With rev-vdW-DF2, we obtain for an isolated Y adatom on the bare RuAl(110) surface an adatom–Ru bond length (shortest) at the lowest-barrier diffusion transition state of 2.32 Å, a height above the topmost atom of the clean surface at the saddle point of the lowest-barrier hop of 2.17 Å, a net atomic charge from Bader analysis at the saddle of the easiest hop of 1.17 e and an unsigned Hirshfeld spin moment of the adatom in the transition state for the easiest hop of 0.00 μ_B.
Calculations on a single F adatom on Ru(10-10) with GGA-PBEsol yield a distance to the closest Ru atom at the energetically most favorable site of 2.10 Å, an adsorption height at the most stable site, measured from the clean surface's topmost atom of 1.70 Å, a Bader charge in the most favourable adsorption site of -0.62 e and an abs(μ$_{spin}$) on the adatom (Hirshfeld, lowest site) of 0.00 μ_B.